TaNb₂MoS₈ [Pmm2, no. 25], neutral niobium interstitial, 24-site supercell by HSE06+D3(BJ) -> D(E) averaged from about 0.4 eV below to about 0.4 eV above E_F 0.163 states/eV per atom
Hf₂Zr₃Sb₃ [P6₃/mcm, no. 193], titanium on the hafnium site, on 1 of 8 sublattice sites by rev-vdW-DF2 -> D(E) averaged from about 0.4 eV below to about 0.4 eV above E_F 0.848 states/eV per atom
W₄Mo₅ [I4/mmm, no. 139], chromium on the tungsten site, on 1 of 12 sublattice sites by HSE06 -> D(E) averaged from about 0.4 eV below to about 0.4 eV above E_F 0.450 states/eV per atom
YNiB4 [I4/mmm] by r²SCAN -> D(E) averaged from about 0.4 eV below to about 0.4 eV above E_F 0.251 states/eV per atom
Pd₂Au₈Al [P1̄, no. 2], neutral missing gold atom (site 4 of 4), 33-site supercell by rev-vdW-DF2 -> D(E) averaged from about 0.4 eV below to about 0.4 eV above E_F 0.377 states/eV per atom
La₃CoBi [R3̄m, no. 166] by r2SCAN+SOC -> D(E) averaged from about 0.4 eV below to about 0.4 eV above E_F 0.882 states/eV per atom
Hf₄MoPd [P4/mmm, no. 123], yttrium on the hafnium site (next to 9 Hf, 1 Mo and 4 Pd), on 1 of 16 sublattice sites by HSE06 -> D(E) averaged from about 0.4 eV below to about 0.4 eV above E_F 0.969 states/eV per atom
IrIn₅ [I4/mcm, no. 140] by HSE06 -> D(E) averaged from about 0.4 eV below to about 0.4 eV above E_F 0.305 states/eV per atom
Zr₆CN₅ [C2/m, no. 12], arsenic on the nitrogen site (site 2 of 3), dopant: As, 20% by LDA -> D(E) averaged from about 0.4 eV below to about 0.4 eV above E_F 0.301 states/eV per atom
CaY₂HfP₄ [P2/m, no. 10] by LAK -> D(E) averaged from about 0.4 eV below to about 0.4 eV above E_F 0.106 states/eV per atom
Sr3Mg4La [P4/mmm] by PBEsol -> D(E) averaged from about 0.4 eV below to about 0.4 eV above E_F 0.949 states/eV per atom
Ni₃InSnSe₂ [R3̄m, no. 166] by optB88-vdW -> D(E) averaged from about 0.4 eV below to about 0.4 eV above E_F 0.553 states/eV per atom
YPd₄Ga₈ [I4/mmm, no. 139], tin on the gallium site (14-fold site), dopant: Sn, 3.12% by optB88-vdW -> D(E) averaged from about 0.4 eV below to about 0.4 eV above E_F 0.343 states/eV per atom
TiMnRuSn [F-43m], Ni substituting for Mn, 1 in 8 by r²SCAN -> D(E) averaged from about 0.4 eV below to about 0.4 eV above E_F 0.537 states/eV per atom, spin polarization near E_F -60.05 %, total spin magnetic moment of the cell 6.667 μ_B, maximum local spin moment 3.662 μ_B
GeCr₂VSeS₅ [P1, no. 1] by BEEF-vdW -> D(E) averaged from about 0.4 eV below to about 0.4 eV above E_F 0.391 states/eV per atom, spin polarization near E_F 57.31 %, maximum local spin moment 2.807 μ_B
Sc₃SnO [Pm3̄m, no. 221] by SOGGA -> D(E) averaged from about 0.4 eV below to about 0.4 eV above E_F 0.958 states/eV per atom
CrPd₂Au [P4/mmm, no. 123], neutral gold on the palladium site, 32-site supercell by vdW-DF-C09 -> D(E) averaged from about 0.4 eV below to about 0.4 eV above E_F 0.916 states/eV per atom, spin polarization near E_F 72.28 %, total spin magnetic moment of the cell 27.97 μ_B, maximum local spin moment 3.456 μ_B
MgPt₅P [P4/mmm, no. 123], antimony on the phosphorus site, on 1 of 4 sublattice sites by LDA -> D(E) averaged from about 0.4 eV below to about 0.4 eV above E_F 0.437 states/eV per atom
RuIr2Co [I-4m2], Pt substituting for Ru, 12.5% Pt by PBEsol (remark: doubtful) -> D(E) averaged from about 0.4 eV below to about 0.4 eV above E_F 1.192 states/eV per atom, spin polarization near E_F -1.18 %, total spin magnetic moment of the cell 0.302 μ_B, maximum local spin moment 0.892 μ_B
LaIr₆Sn₄ [P6̄m2, no. 187], neutral interstitial argon, 33-site supercell by r²SCAN -> D(E) averaged from about 0.4 eV below to about 0.4 eV above E_F 0.466 states/eV per atom
Ba₆PN₂ [P1̄, no. 2], neutral missing barium atom (next to 2 N and 1 P), 36-site supercell by PBEsol (remark: doubtful: it relaxed to a cell whose proportions differ from the given one's by over 8%) -> D(E) averaged from about 0.4 eV below to about 0.4 eV above E_F 0.571 states/eV per atom
Sr₂Ag₄ZnAl₃ [P4̄m2, no. 115] by HSE06 -> D(E) averaged from about 0.4 eV below to about 0.4 eV above E_F 0.468 states/eV per atom
La₃Cu₈Zn [P3m1, no. 156], neutral lanthanum on the copper site (next to 6 Cu and 6 La), 36-site supercell by PBEsol -> D(E) averaged from about 0.4 eV below to about 0.4 eV above E_F 0.576 states/eV per atom
La4SbSe3 [Pmmm] by r²SCAN -> D(E) averaged from about 0.4 eV below to about 0.4 eV above E_F 0.573 states/eV per atom